Simulation summary

Within r²SCAN+rVV10, K2TiTeS2 (Cmcm) is found to have a G of 15 GPa and an elastic modulus of 38 GPa.
Within r2SCAN meta-GGA, Ni₄CaSi (Cmmm) is found to have a G of 72 GPa and an elastic modulus of 186 GPa.
Within r²SCAN+rVV10, AlIn₂Zr₃ (P4/mmm) is found to have a G of 60 GPa and an elastic modulus of 150 GPa.
Cs2NaAsBr6 (Fm-3m) was studied in r²SCAN+rVV10, where its G equals 13 GPa and its elastic modulus equals 32 GPa.
Within r2SCAN meta-GGA, Mg₆YCa (Amm2) is found to have a G of 11 GPa and an elastic modulus of 31 GPa.
Within r2SCAN meta-GGA, Al₅Ag₅Ba₂ (Cmmm) is found to have a G of 36 GPa and an elastic modulus of 91 GPa.
Within r2SCAN meta-GGA, CuMg₂Sc (I4/mmm) is found to have a G of 32 GPa and an elastic modulus of 80 GPa.
NbTa₃Li₄O₁₂ (R3) was studied in r2SCAN meta-GGA, where its G equals 86 GPa and its elastic modulus equals 211 GPa.
Within r2SCAN meta-GGA, orthorhombic nickel germanide (Pnma) is found to have a G of 70 GPa and an elastic modulus of 182 GPa.
Within r2SCAN meta-GGA, LaYNi10 (Pmmm) is found to have a G of 69 GPa and an elastic modulus of 181 GPa.
Within r2SCAN meta-GGA, ZnTiZrN (Cmcm) is found to have a G of 107 GPa and an elastic modulus of 262 GPa.
Ni₄La₂Ge₃As (P4mm) was studied in r2SCAN meta-GGA, where its G equals 47 GPa and its elastic modulus equals 125 GPa.